Calculated properties

When CaZrN2 [R-3m] is calculated with HSE06, with r2SCAN's spin-orbit correction, the calculated band gap in the photodiode is 1.38 eV. When chalcopyrite MgSiAs2 [I-42d] is calculated with HSE06, with r2SCAN's spin-orbit correction, the calculated band gap in the photodiode is 1.78 eV. When SrGa₂Br₆ [R3, #146] is calculated with HSE06, with r2SCAN's spin-orbit correction, the calculated band gap in the photodiode is 4.16 eV. When Bi₃SbS₆ [P2₁/m, #11] (wavelength: 355, thickness: 2000, diameter: 50, bias: 3, gap: HSE06, bands: semilocal) is calculated with HSE06, with r2SCAN's spin-orbit correction, the calculated band gap in the photodiode is 1.50 eV. When PbTe₃ [P2₁/m, #11] is calculated with HSE06, with r2SCAN's spin-orbit correction, the calculated band gap in the photodiode is 0.36 eV. When Ga2Si2O7 [C2/c] (wavelength: 193, thickness: 2000, diameter: 80, bias: 5, gap: HSE06, bands: semilocal) is calculated with HSE06, with r2SCAN's spin-orbit correction, the calculated band gap in the photodiode is 6.06 eV. We ran HSE06, with r2SCAN's spin-orbit correction on Pb₄SiS₆ [Cc, #9] and found that its calculated band gap in the photodiode is 1.83 eV. We ran HSE06, with r2SCAN's spin-orbit correction on LaGaSe₂ [Pm, #6] and found that its calculated band gap in the photodiode is 0.94 eV. When Pb₃MoO₆ [C2/c, #15] is calculated with HSE06, with r2SCAN's spin-orbit correction, the calculated band gap in the photodiode is 3.06 eV. We ran HSE06, with r2SCAN's spin-orbit correction on Na₂Zn₁₁Mo₁₂O₄₈ [P1, #1] and found that its calculated band gap in the photodiode is 5.11 eV. We ran HSE06, with r2SCAN's spin-orbit correction on BaSrCe₂O₆ [Pmc2₁, #26] (wavelength: 248, thickness: 2000, diameter: 50, bias: 3, gap: HSE06, bands: semilocal) and found that its calculated band gap in the photodiode is 3.94 eV. When Mg₅Se₄S [Cmc2₁, #36] (wavelength: 355, thickness: 2000, diameter: 80, bias: 5, gap: HSE06, bands: semilocal) is calculated with HSE06, with r2SCAN's spin-orbit correction, the calculated band gap in the photodiode is 3.64 eV. When Ba₂GeTe₂Se₂ [P2₁/m, #11] is calculated with HSE06, with r2SCAN's spin-orbit correction, the calculated band gap in the photodiode is 1.44 eV. When BiSbTe₃ [Pnma, #62] (wavelength: 980, thickness: 1500, diameter: 30, bias: 3, gap: HSE06, bands: hse06, shift: 0.25) is calculated with HSE06, with r2SCAN's spin-orbit correction and a shift set by hand (remark: with an input set by hand), the calculated band gap in the photodiode is 0.58 eV. We ran HSE06, without spin-orbit coupling on monoclinic ScOF (wavelength: 160, thickness: 2000, diameter: 50, bias: 3, gap: HSE06, bands: semilocal) and found that its calculated band gap in the photodiode is 6.45 eV. We ran HSE06, with r2SCAN's spin-orbit correction on Ca₂AlO₃Br [P4/nmm, #129] (wavelength: 150, thickness: 2000, diameter: 50, bias: 3, gap: HSE06, bands: semilocal) and found that its calculated band gap in the photodiode is 5.68 eV.